{"compound": "CaCoSb2", "space_group": "P4/nmm", "method": "PET-OMat-S (machine-learned potential)", "Hill shear modulus [GPa]": 17.12, "Young's modulus (Voigt–Reuss–Hill average) [GPa]": 46.17, "C11 [GPa]": 111.1, "C12 [GPa]": 48.78, "C13 [GPa]": 25.95, "C33 [GPa]": 62.31}
{"compound": "Zn2Hg3Se2Te3", "space_group": "Cm", "method": "Stillinger-Weber (force field)", "Hill shear modulus [GPa]": 18.89, "Young's modulus (Voigt–Reuss–Hill average) [GPa]": 50.53, "highest Γ-point phonon frequency of the simulation cell [1/cm]": 296.5, "ΔE_mix vs. Imm2 Zn5Se2Te3 and Imm2 Hg5Se2Te3 [meV per atom]": 6.554, "ν_VRH": 0.337, "isotropic aggregate V_P [km/s]": 3.252}
{"compound": "HfTiMoCo", "space_group": "F-43m", "method": "MACE-MPA-0 (machine-learned potential)", "Hill shear modulus [GPa]": 69.30, "Young's modulus (Voigt–Reuss–Hill average) [GPa]": 181.4, "C11 [GPa]": 286.8, "C12 [GPa]": 93.63, "C44 [GPa]": 55.36, "ν_VRH": 0.309}
{"compound": "ReO3-type ScF3", "method": "DFT-PBEsol", "Hill shear modulus [GPa]": 42.69, "Young's modulus (Voigt–Reuss–Hill average) [GPa]": 111.8, "ν_VRH": 0.309, "isotropic aggregate V_P [km/s]": 7.717, "transverse acoustic velocity v_T in polycrystalline form [km/s]": 4.057, "θ_D from the mean sound velocity [K]": 532.5}
{"compound": "Ta2Ru", "space_group": "Fmmm", "method": "hybrid DFT (HSE06)", "Hill shear modulus [GPa]": 104.3, "Young's modulus (Voigt–Reuss–Hill average) [GPa]": 276.0, "ν_VRH": 0.323, "isotropic aggregate V_P [km/s]": 5.050, "transverse acoustic velocity v_T in polycrystalline form [km/s]": 2.584, "θ_D from the mean sound velocity [K]": 339.2}
{"compound": "Ti2VSi6", "space_group": "C222", "method": "SevenNet-0 (machine-learned potential)", "Hill shear modulus [GPa]": 58.88, "Young's modulus (Voigt–Reuss–Hill average) [GPa]": 157.3, "ν_VRH": 0.336, "isotropic aggregate V_P [km/s]": 7.483, "transverse acoustic velocity v_T in polycrystalline form [km/s]": 3.719, "θ_D from the mean sound velocity [K]": 519.8}
{"compound": "MnPbTeO6", "space_group": "P312", "method": "MACE-MPA-0 (machine-learned potential)", "remark": "not the ground state", "Hill shear modulus [GPa]": 41.72, "Young's modulus (Voigt–Reuss–Hill average) [GPa]": 108.2, "C11 [GPa]": 195.8, "C12 [GPa]": 82.93, "C13 [GPa]": 52.40, "C33 [GPa]": 95.45}
{"compound": "SrCaSe3S", "space_group": "Aem2", "method": "SevenNet-l3i5 (machine-learned potential)", "Hill shear modulus [GPa]": 21.38, "Young's modulus (Voigt–Reuss–Hill average) [GPa]": 54.61, "highest Γ-point phonon frequency of the simulation cell [1/cm]": 328.0, "ΔE_mix vs. P4/nbm SrCaSe4 and P4/nbm SrCaS4 [meV per atom]": 12.39, "ν_VRH": 0.277, "isotropic aggregate V_P [km/s]": 4.007}